compound, space group, functional, result
Ca2 O4 Pt1, Cmmm, DFT (PBEsol), "average fractional linewidth Γ/ω at T = 300 K from the phonon BTE with PBEsol force constants 1.2 %; phonon thermal conductivity κph in the direction of poorest heat conduction at 300 K calculated with PBEsol 11.58 W/mK; PBEsol lattice thermal conductivity anisotropy κ_max/κ_min at 300 K 3.4; largest eigenvalue of the κl tensor at 300 K (Peierls–Boltzmann equation, DFT-PBEsol) 39.18 W/mK; phonon mean free path at 50% cumulative lattice thermal conductivity at 300 K (BTE, PBEsol) 50.6 nm; average lattice thermal conductivity of the isotopically pure crystal at 300 K (BTE, PBEsol) 21.44 W/mK"
Al1 Cu1 Te2, I-42d, DFT (PBEsol), "average fractional linewidth Γ/ω at T = 300 K from the phonon BTE with PBEsol force constants 1.0 %; lowest directional κL at 300 K from the PBEsol phonon Boltzmann transport equation 11.53 W/mK; ratio of highest to lowest directional lattice thermal conductivity at 300 K from the Boltzmann transport equation with PBEsol 1.02; largest eigenvalue of the κl tensor at 300 K (Peierls–Boltzmann equation, DFT-PBEsol) 11.78 W/mK; phonon mean free path at 50% cumulative lattice thermal conductivity at 300 K (BTE, PBEsol) 266.5 nm; average lattice thermal conductivity of the isotopically pure crystal at 300 K (BTE, PBEsol) 11.95 W/mK"